Computed values

MgZn5O6 in P-3m1 by mBEEF (remark: doubtful: the cell isn't fully relaxed) -> harmonic average of the effective mass of holes over crystal directions 1.155 m0
LaAuOS in Cmme by r2SCAN -> harmonic average of the effective mass of holes over crystal directions 0.338 m0